Calculations on MgScIrSn (F-43m) with TASK yield a harmonic mean of the directional hole effective masses of 0.352 m_0.
Calculations on PtSi2 (Pnnm) with OFR2 yield an average DOS within approximately ±0.2 eV of the Fermi level of 0.333 states/eV per atom.